- 4H-SiC, vacancy-assisted diffusion of substitutional As on Si sites, path: the lowest for long-range travel within one plane, charge -2: DFT (r2SCAN) (remark: not checked against measurements) migration barrier E_m 2.95 eV